First-principles data

Calculations on the dissociative attachment process e + TaH₂Cl₂ → H + TaHCl₂⁻ in the gas phase with ωB97M-V//ωB97X-D3(BJ) (remark: not checked against measurements; a ground state's spin is unsure) yield a thermodynamic threshold (T = 0 K) of 1.91 eV.
With r2SCAN+rVV10, we obtain for a free-standing (112) film of 8 cation layers cut from tetragonal (P42/nmc) HfO2 (indexed on a 3.6 × 3.6 × 5.2 Å cell, bare) (remark: not checked against measurements; it may have no barrier to the lower form; only metastable; the k-mesh can miss a band edge) an ionisation energy on the higher-vacuum-level side of 5.60 eV, an IE (lower-E_vac face) of 5.58 eV, an E_vac − E_CBM at the surface with the higher vacuum level of 1.57 eV, an E_vac − E_CBM on the side where the vacuum level is lower of 1.55 eV and a theoretical bandgap (counting any surface states) of 4.03 eV.
With r2SCAN, we obtain for the recoil ejection of SiH2 from the surface of Si(111), with one H on each top Si atom, then modified (added H: 3.5 per nm²) (kick along the outward normal to the group SiH2 as a whole, which has 2 Si-Si bonds to the surface and whose Si lies 0.94 Å below the highest atom, 1.15 nm² cell at 0 K) (remark: Bader's method divides the host's own bonds unreliably) a Bader charge on the kicked Si atom before the kick of 1.36 e and a mean Bader charge on the bonded Si neighbors before the kick of 0.54 e.
Calculations on the Naᵢ defect in γ-InSe (atoms exchanged with reservoirs of the pure elements) with HSE06 (remark: a lower state may be missing; not checked against measurements) yield an energy of defect formation with the Fermi level at the gap centre of -1.16 eV, a stable charge state q at midgap E_F of 1 e and a defect formation energy at the valence band maximum (q = +1) of -1.74 eV.
Calculations on polar Pca2₁ HfO₂ containing Y on 6.25% of cation sites together with compensating O-site vacancies on 1.56% of O sites (no applied stress, one SQS realization with cell contents Hf₃₀Y₂O₆₃) with r2SCAN+rVV10 yield a lattice parameter a of 5.245 Å, a unit-cell parameter b of 5.034 Å and a c-axis lattice constant of 5.073 Å.
With r2SCAN, we obtain for w-ZnO:Mg with Mg at 33.3% of cation sites ((0001) film, -3% biaxial strain, Zn₃₂Mg₁₆O₄₈ SQS cell, homogeneous polarization switching via the h-BN-like structure) (remark: not checked against measurements) a switching barrier E_b of 352.0 meV per formula unit and an energy difference between the reversed and initial states at fixed dopant positions of -0.1 meV per formula unit.
Calculations on Au migration by the vacancy mechanism in WSi2 (I4/mmm) (on Si's site, paired with a vacancy of Si) with r2SCAN yield a QTAIM charge of Au in the ground-state configuration of -0.90 e, a magnetic moment of the gold atom in the minimum-energy configuration of 0.0 μB, a relaxation volume Ω_rel of the lowest-energy state of 5.5 Å3, a closest Au-Si contact in the lowest-energy structure of 2.51 Å and a closest Au-W contact in the lowest-energy structure of 2.66 Å.
Calculations on a Zn atom (bonded to 3 O; 3.01 Å from the defect) at interstitial H (charge +1; as a hydroxyl; nearest metals In at 2.8 Å, In at 2.8 Å, Ga at 2.8 Å, In at 2.9 Å and Ga at 2.9 Å) in low-density a-InGaZnO₄ (ρ = 4.75 g/cm³) with HSE06 on r2SCAN geometries (remark: such values missed their lab check; a learned potential made the glass) yield a C_Q(⁶⁷Zn) of 51.1 MHz.